According to DFT (PBEsol), CdBeSe2 (Cm, No. 8) has an energy of formation of -0.63 eV/atom.

At the DFT-LDA level, Ga5N4As (I-4m2, No. 119) (remark: doubtful: it includes the strain energy of another functional's geometry) shows an energy of formation of -0.63 eV/atom.

As measured, MgSeO4 (phase not stated) has a formation enthalpy of -968.51 kJ/mol (298 K). According to DFT (PBEsol), MgSeO4 (magnesium selenate) (I-4, No. 82) has an energy of formation of -1.45 eV/atom.

According to PET-OMAD-S (machine-learned potential), Sn2TeS3 (R-3m) has an energy of formation of -0.33 eV/atom.

According to SevenNet-l3i5 (machine-learned potential), Cd2OTe (I-42d, No. 122) has an energy of formation of -0.66 eV/atom.

At the DFT-LDA level, InGa2Sb2P (Cmc2_1, No. 36) (remark: doubtful: it includes the strain energy of another functional's geometry) shows an energy of formation of -0.15 eV/atom.

According to r2SCAN meta-GGA, Pb2SnS3 (Pmmn) has an energy of formation of -0.60 eV/atom.

According to r2SCAN+SOC, SrAlPdGe2 (I-4m2, No. 119) has an energy of formation of -0.63 eV/atom.